Compound; Case; Method; Remark; Interlayer binding energy (per interface) [meV/Å²]
5-layer stack of BN in Ab Bc Ca Ab Ca stacking; stacking listed bottom to top, anions in uppercase; optB86b-vdW; "not checked against measurements; this method probably binds layers somewhat too strongly"; 25.52
4-layer GaSe with AbbA CaaC AbbA BccB stacking; stacking listed bottom to top, anions in uppercase; optB86b-vdW; "not checked against measurements; sensitive to the choice of valence shells"; 18.73